At the PBEsol+U level, Pb_Y in VYO4 [Cmcm, no. 63] (1/6 substitution) shows a net spin magnetization integrated over the cell of 0.999 Bohr magnetons and a maximum spin magnetic moment on a single atom of 0.226 Bohr magnetons.
At the GGA-PBEsol level, a neutral Cu vacancy in UCu2As2 [P-3m1] (30-atom cell, from the pure elements) shows an E_f of 0.58 eV.
According to SevenNet-0 (machine-learned potential), Sn substituting for Ge in Cu2ZnGeTe4 [I-42m] (1 in 4) has an energy of substitution of -0.27 eV.
At the r²SCAN level, Pd3Sc2Mg (1 0 1) [P4/mmm, no. 123] (9.3 Å thin film) shows a mean nearest-neighbor separation of 2.704 Å, a slab thickness d between the centres of the outermost atoms of 7.973 Å and a shortest interatomic contact of 2.584 Å.
According to r²SCAN, Bi2Mg6N (1 1 1) [Fm-3m, no. 225] (5.2 Å thin film) has a DOS near EF (about ±0.2 eV) of 0.412 states/eV per atom.
According to LDA, Ni2CoVSi5 (1 0 0) [Imm2, no. 44] (7.6 Å thin film) (remark: doubtful: it includes the strain energy of another functional's geometry) has a γ_surf of 2.00 J m⁻².
According to r²SCAN, Ni substituting for P in Mg2PN3 [Cmc21] (1 in 6) has a net spin magnetization integrated over the cell of 1 Bohr magnetons and a maximum spin magnetic moment on a single atom of 0.552 Bohr magnetons.
At the HSE level, a neutral Mo-on-Hf antisite (8-fold site) in Hf5Mo5Ge6 [P321] (32-atom cell, from the pure elements) (remark: doubtful: it includes the strain energy of another functional's geometry) shows an E_f of 1.09 eV.
According to MACE-MPA-0 (machine-learned potential), Sr6ZrO8 [Fm-3m] has a bulk modulus K of 79 GPa.
According to HSE, PtSr2I [P2_1/m, no. 11] has a DOS near EF (about ±0.2 eV) of 0.320 states/eV per atom.
At the r²SCAN level, TiAg3CuTe4 [I222, no. 23] shows a computed energy gap of 1.17 eV.
According to r²SCAN, neutral Vac_Hf in Zn2AgHf2 [P4/mbm, no. 127] (cell size N_atoms = 30) has a mean outward displacement of first-shell atoms from the defect site of -0.183 Å and a maximum displacement of a host atom from its unrelaxed position of 0.362 Å.
At the vdW-DF-cx level, neutral Vac_Ag (site 7 of 7) in SnGaAg14 [Amm2, no. 38] (cell size N_atoms = 32) shows a DOS near EF (about ±0.4 eV) of 0.288 states/eV per atom.
At the EAM (force field) level, Zr3NiCu2Al3 [P-62m] shows a shear modulus (VRH average) of 31.30 GPa, a VRH Young's modulus of 86.36 GPa, a C11 of 149.4 GPa, a C12 of 100.7 GPa, a C13 of 107.4 GPa and a C33 of 145.7 GPa.
At the GGA-PBEsol level, S_F in PdNF [P-1, no. 2] (1/12 substitution) shows a lattice parameter a of 3.018 Å, a cell length b of 5.079 Å, a lattice constant c of 5.658 Å, a mean separation between the doped site and its nearest neighbour (NN) of 2.242 Å and a change in average atomic volume of 1.171 %.
According to HSE, neutral Vac_Se (site 1 of 3) in Sn4CaSe5 [Immm, no. 71] (cell size N_atoms = 30) has a computed largest energy gap near the Fermi level of 0.371 eV and a computed HOMO-LUMO gap of 0.371 eV.